We ran r2SCAN on HSE06 geometries on Cu at a substitutional site in germanium (Ge) (at the measured lattice, charge 0, spin 1/2, about Cs symmetry, nucleus: Ge with 4 Ge at 2.44 to 2.45 Å, 3.96 Å from the atom with the most spin, mean of 2 alike) (remark: probably depends on the cell's size; sensitive to the k-mesh; the isotropic part lacks core polarization) and found that its isotropic ⁷³Ge hyperfine coupling a is -4.00 MHz and its axial ⁷³Ge hyperfine coupling b (A∥ = a + 2b) is -1.07 MHz.